Computed values

cubic C (space group Fd-3m, No. 227), tin-vacancy complex (V_C–Sn_C), net spin 1 μB at charge +1 and 2 μB at charge 0 / HISS (remark: from an extrapolated curve; such barriers missed their lab check, and real ones can be far lower) / Eb,p (classical, CC diagram, q = 0 before capture) 2.11 eV